compound	symmetry	system	functional	remark	result
Ga3AlP2Sb2	Cmm2	+4.5% uniaxial strain along [001], other dimensions held	B3LYP	-	lowest zone-centre optic mode frequency (negative when imaginary) 79.39 cm⁻¹
indium gallium aluminum antimonide InGaAl₂Sb₄	P-4m2	-	DFT (r2SCAN)	doubtful: the pseudopotential, basis or grid may have caused an error	lowest zone-centre optic mode frequency (negative when imaginary) 41.37 cm⁻¹
Al5P4As	Imm2	at 4 GPa	DFT-PBEsol	-	lowest zone-centre optic mode frequency (negative when imaginary) 82.02 cm⁻¹; isotropic average of the lattice thermal conductivity tensor at 300 K 35.25 W m⁻¹ K⁻¹; directionally averaged lattice thermal conductivity at 300 K without isotope scattering 35.25 W m⁻¹ K⁻¹
full-Heusler Co₂FeAl	-	-3.6% strain along the [001] axis, no transverse cell relaxation	hybrid DFT (HSE06)	-	lowest zone-centre optic mode frequency (negative when imaginary) 251.2 cm⁻¹